GaIn2PtZr4 in I4/mmm / PBEsol / density of states within about 0.4 eV of the Fermi level 0.696 states/eV per atom / shear modulus (Hill average) 51.34 GPa / Young's modulus (Hill average) 134.3 GPa / highest zone-centre vibration of the computed cell 240.3 cm⁻¹ / energy of mixing from Zr4PtIn3 and Zr4PtGa3 in the P4/mmm structure 15.53 meV/atom / Poisson's ratio (Hill average) 0.308
Fe2AlGe in Pm-3m, As substituting for Ge (site 1 of 2), 1 in 8 / PBEsol+DMFT / largest lasting moment of a d shell in the paramagnet 0.248 μB / largest instantaneous moment of a d shell 1.650 μB
Hf5NbFe4 in P4/mmm, (110) surface, 4.4 Å film / PBEsol / theoretical band gap 0.00 eV
Cr in Pm-3n, Mn substituting for Cr (14-fold site), 1 in 32 / r2SCAN / lattice constant a 4.505 Å / mean distance from the doped site to its 14 nearest neighbours 2.613 Å / change in volume per atom -0.253 %
WMo2Se3Te3 in Cm / MS0 (remark: doubtful: it includes the strain energy of another functional's geometry) / formation energy -0.38 eV/atom
GaCo5 in C2/m / r2SCAN / volume 11.3 Å³/atom
6R-CaSi2 in R-3m, neutral Ca vacancy, 24-atom cell, Si-rich / r2SCAN / formation energy 1.43 eV
Ni3AuInBi in P3m1 / PBEsol / bulk modulus 141 GPa
TiVSi4 in F222 / SevenNet-l3i5 (machine-learned potential) / bulk modulus 147 GPa
ScHfPd6 in P63/mmc, La substituting for Sc, 1 in 4 / r2SCAN / density of states within about 0.4 eV of the Fermi level 0.351 states/eV per atom
In3Ni2 in P-3m1, yttrium dopant on an indium site (6-fold site), Y doping level: 5.56% / rev-vdW-DF2 / density of states within about 0.4 eV of the Fermi level 0.359 states/eV per atom
HgCaBr2 in R-3m / HSE06 / theoretical band gap 3.94 eV
Rh5VTi6 in Cmmm, (010)-oriented surface, 19.3 Å thick film / PBEsol / density of states within about 0.2 eV of the Fermi level 0.804 states/eV per atom
thortveitite-type Sc2Ge2O7, sulfur dopant on an oxygen site (site 2 of 3), 1 out of 21 / r2SCANh / theoretical widest gap near the Fermi level 5.126 eV / theoretical gap between filled and empty levels 5.126 eV
Al3Ga2InSb6 in Cm, mercury dopant on a gallium site (site 2 of 2), 1 out of 6 / HSE06 / theoretical widest gap near the Fermi level 0.909 eV / theoretical gap between filled and empty levels 0.000 eV
Pt6ScMg8 in R-3, neutral carbon in an interstitial position, 30-atom supercell, elemental reference states / PBEsol / formation energy 2.61 eV
Al2W3Zr3C4 in P3m1, titanium dopant on a zirconium site (site 2 of 3), 1 out of 12 / PBEsol / density of states within about 0.4 eV of the Fermi level 0.414 states/eV per atom
AlCuMg2, thin (0001)-oriented layer, ca. 13 Å thick, in the ordered crystal's own setting, outermost Mg sites occupied by Zn / HLE17 / work function 4.47 eV
CuSn2Sb3 in Cc, Bi substituting for Sn (site 2 of 2), 1 in 12 / r2SCAN+SOC / density of states within about 0.4 eV of the Fermi level 0.182 states/eV per atom
monoclinic NbInO4, bismuth dopant on a niobium site, 1 out of 4 / HSE12s / theoretical widest gap near the Fermi level 3.945 eV / theoretical gap between filled and empty levels 3.945 eV
Rh6MnNb in P4/mmm, tungsten dopant on a niobium site, 1 out of 4 / r2SCAN / lattice constant a 5.422 Å / lattice constant c 3.834 Å / mean distance from the doped site to its 12 nearest neighbours 2.690 Å / change in volume per atom -0.333 %
Cu5Sc in F-43m, neutral missing copper atom (16-fold site), copper-rich, 48 atoms/cell / MACE-MPA-0 (machine-learned potential) (remark: doubtful: a label or description may not fit the structure that was computed) / formation energy 1.43 eV
PtPdTa6 in Pm-3 / vdW-DF-cx / formation energy -0.29 eV/atom
Sb2S2Te in R-3m / r2SCAN+D3(BJ) / hole mass (harmonic mean over directions) 0.411 m_e
RhKCs2Cl6 in Fm-3m / DD-r2SCANH / theoretical widest gap near the Fermi level 5.395 eV / theoretical gap between filled and empty levels 5.395 eV
RuB in Immm, (100) surface, 8.7 Å film / HSE06 (remark: doubtful: it includes the strain energy of another functional's geometry) / surface energy 2.81 J/m2
D022 Ga3Hf, indium dopant on a gallium site (site 2 of 2), 1 out of 27 / r2SCAN / substitution energy 0.44 eV
TiBaP2S8 in P-3, silicon dopant on a phosphorus site, 1 out of 6 / vdW-DF3-opt2 / theoretical widest gap near the Fermi level 0.804 eV / theoretical gap between filled and empty levels 0.000 eV
Pt4HfS4Se6 in C2/m, neutral missing selenium atom (site 3 of 3), 30-atom supercell, elemental reference states / PET-OMAD-S+D3(BJ) (machine-learned potential) / formation energy 2.09 eV
Cu4Sr2GeAs3 in P-4m2, neutral missing copper atom (site 3 of 3), calculated in a cell of 30 atoms / PBEsol / density of states within about 0.4 eV of the Fermi level 0.334 states/eV per atom
K2RbI3 in Immm, barium dopant on a potassium site, 1 out of 10 / PBEsol (remark: doubtful: it relaxed to a cell whose proportions differ from the given one's by over 8%) / substitution energy 0.74 eV
Mg3Cd3Zn2O8 in Amm2, neutral Cd vacancy (site 1 of 2), 32-atom cell / HSE06 / theoretical widest gap near the Fermi level 1.583 eV / theoretical gap between filled and empty levels 0.000 eV / largest spin moment on one atom 0.320 μB